Simulation summary

pristine (10-10) surface of wurtzite ZnO, ordered monolayer of the sulfonic acid C18H38O3S (R-SO3H → RSO3* + H*, R = octadecyl, H* on a surface anion), molecular coverage 3.98 nm⁻², 2 per periodic cell / BEEF-vdW on rev-vdW-DF2 geometries (remark: not checked against measurements) / monolayer formation energy per molecule from the uncoated substrate and the vapor (negative values favorable): -3.60 eV
SiGe (F-43m) with Mg on 3.12% of the Si sites (7.3×10²⁰ cm⁻³), ordered alloy, periodic array of neutral dopants, at the undoped r2SCAN lattice / DFT-r2SCAN (remark: not checked against measurements) / spin-orbit correction to the Fermi level's depth below the valence band maximum of the undoped host with rigid bands at the same hole density: 0.056 eV
amorphous InGaZnO_x (In/Ga/Zn molar ratio 4/2/3), O atom (neighbours Ga at 1.91 Å (which has 5 O), Ga at 2.13 Å (5 O), Ga at 2.23 Å (5 O), In at 2.25 Å (5 O)), defect-free, melt-quenched sample 6, broadened by 1 eV, energy scale aligned to the experimental peak of ZnO / LAK with a full core hole on r2SCAN geometries (remark: such values missed their lab check; a learned potential made the glass) / rising-edge energy at 0.25 Mb in the O K-edge absorption spectrum: 532.13 eV / center of mass of the O K-edge XAS spectrum between 528 and 548 eV: 538.36 eV / position of the 1st of 3 absorption peaks at the O K edge: 534.4 eV / O K-edge absorption peak energy (2nd of 3 peaks): 537.7 eV / O K-edge XAS peak energy E_peak (3rd of 3): 540.8 eV
antiparallel bilayer of H-WTe2 sliding from AbA BaB to AbA CbC stacking, stacking listed bottom to top, anions in uppercase / DFT (LDA) (remark: not checked against measurements) / a (fixed at the monolayer value): 3.475 Å / sliding barrier Eb from the AbA BaB state: 66.64 meV per unit cell / E_barrier/area for interlayer sliding from AbA BaB: 6.374 meV Å⁻² / sliding barrier height (initial stacking AbA CbC): 0.94 meV per unit cell / max. interlayer shear stress (initial stacking AbA BaB): 1131 MPa